The band of the rock of CH2 bonded to C and Rh (one mode per cell) at the reacting site after the step ZnEt2 → ZnEt* + Et* on adsorbate-free Rh(111) (1.0 nm² surface cell) was studied in DFT-PBEsol (remark: not checked against measurements; the product may have lower forms), where its infrared intensity (per cell, field normal to the surface) equals 0.0 km/mol.
Within PW6B95-D3(BJ)//ωB97X-D3(BJ), the gas-phase protolysis Pt(MeCp)(CH3)3 + CH3CH2OH → Pt(CH3CH2O)(MeCp)(CH3)2 + CH4 (remark: the same calculation in ωB97M-V missed its lab check on activation energies) is found to have an activation enthalpy at 298 K (from separated reactants, singlet path) of 175.7 kJ/mol.
Within DFT-r2SCAN, the N_i–Sc_Ga pair in wurtzite gallium nitride (charge +2, Cs symmetry, atom: the defect's N, with 1 N, 1 Ga and 1 Sc as neighbours) is found to have an on-site force constant (stiffest axis, with all other atoms held) of 92.4 eV/Å², an on-site force constant (middle axis, with all other atoms held) of 7.76 eV/Å² and an on-site force constant (softest axis, with all other atoms held) of 2.71 eV/Å².
SiCl4* scission to SiCl3* + Cl* on Si-terminated IrSi (011) (axis convention b < a < c) precovered by 19.1 Ir nm⁻² (supercell area of 1.57 nm²) was studied in r2SCAN+rVV10//rev-vdW-DF2 (remark: the same calculation in rev-vdW-DF2 missed its lab check on clean surfaces' barriers), where its energy of the transition state relative to the gas-phase reactant equals -0.58 eV.
Within optB86b-vdW, a bilayer of WSiGeN4 (N-Ge-N-W-N-Si-N from the bottom) on WSi2N4 in AbBcBbA BcCaCcB stacking (stacking listed bottom to top, anions in uppercase, layers strained to a common in-plane lattice constant) (remark: not checked against measurements) is found to have a calculated band gap of 1.19 eV.
Within r2SCAN+rVV10, an uncharged 180° domain wall in an NbOI2-type monolayer of NbOFCl (Cl and F on alternate bridges, with the metals paired across Cl) (started between two pairs of chains, two walls per 2 cells) (remark: not checked against measurements; the wall may be at a saddle, and functionals differ widely) is found to have a wall energy (negative if stripes are preferred) of -2.68 meV/Å and a peak polar displacement between the walls as a share of the uniform layer's of 1.08.
Within DFT-r2SCAN, a Ga atom (bonded to 4 O; 3.46 Å from the defect) at an O vacancy (charge +2; the missing O was bonded to 1 In, 1 Ga and 1 Zn; nearest metals Zn at 1.8 Å, In at 2.3 Å, Ga at 2.5 Å, Ga at 3.5 Å and In at 4.0 Å) in reduced-density amorphous InGaZnO4 (ρ = 5.24 g cm⁻³) (remark: not checked against measurements; a learned potential made the glass; includes a lasting rearrangement of the glass; without the cell's charged background, about 0.2 eV higher per unit of positive charge; with the core hole its sign may differ) is found to have an initial-state Ga 1s binding-energy shift (relative to its element's mean in the defect-free film) of -0.32 eV and an initial-state Ga 1s binding-energy shift (relative to the same atom without the defect) of -0.10 eV.
Ga at the Mo(110)/α-quartz SiO2(0001) coincidence interface with O-terminated SiO2 (one impurity atom per 1.19 nm², near-coincidence match of 17:6 surface cells, in-plane rotation 4.7°, misfit accommodated by straining SiO2 -0.9% and -4.3%) was studied in DFT-PBEsol (remark: the same calculation in r2SCAN missed its lab check; an idealized interface, with no sites tried inside the SiO2; the partner has distorted; the conductor would break within itself first; the fracture surfaces are metastable; the bare oxygen-rich face may have a lower form), where its Rice-Wang change in the work of separation per solute atom (negative if embrittling) (solute on the Mo fracture surface) equals -1.94 eV.